Simulation summary

elementary step AlClI2* → AlClI* + I* on the Al/Cu-terminated θ-CuAl2(101) surface by rev-vdW-DF2 → d(Al–I) at the transition state for the bond being cleaved 3.09 Å, magnitude of the imaginary frequency at the transition state in the rigid-slab approximation 31 1/cm, net atomic Bader charges summed over the adsorbate in the transition state -0.27 e, ZPE correction to the forward barrier 0.00 eV